Computed values

Crystal  Symmetry  System  Functional  Result
tetragonal hafnium silicide (Hf$_2$Si)  I4/mcm  scandium-on-hafnium substitution, 1 out of 16  optB88-vdW  density of states within about 0.4 eV of the Fermi energy 0.540 states/eV per atom
orthorhombic copper indium chromium sulfide (CuInCrS$_4$)  Imma  neutral chromium interstitial, simulation box of 28 atoms  PBEsol+DMFT  maximum long-time d-shell magnetic moment in the paramagnetic phase 3.021 μB; largest unscreened (instantaneous) d-shell local moment 3.264 μB
monoclinic Fe$_2$Pd$_5$ intermetallic  C2/c  (001) facet, 7.0 Å thick film  r2SCAN  density of states within about 0.2 eV of the Fermi energy 0.733 states/eV per atom; spin polarisation near the Fermi level -57.34 %; maximum spin magnetic moment on a single atom 3.459 μB
monoclinic Mg$_5$HfAu$_6$ intermetallic  C2/m  (100) facet, 20.9 Å thick film  PBEsol  workfunction 4.2 eV
tetragonal ScRu$_2$Ga$_2$ intermetallic  P4/mbm  cadmium-on-gallium substitution, 1 out of 12  r2SCAN  energy of substitution 1.5 eV
rhombohedral SrIrNiZn intermetallic  R3m  -  PBEsol  volume per atom 20 Å^3/atom
orthorhombic zirconium copper silicide (Zr$_2$CuSi$_4$)  Cmcm  (001) facet, 5.5 Å thick film  LDA  workfunction 4.6 eV
tetragonal scandium niobium germanide (ScNbGe)  P4/nmm  (001) facet, 14.8 Å thick film  SCAN+rVV10  computed band-gap energy 0.0 eV